Calculated properties

Sc3TiPd4Sb4 (P-43m); r2SCAN+rVV10; energy of formation -0.98 eV per atom
FeGa2Al6 (P-62m); r²SCAN; volume 15.4 Å³ per atom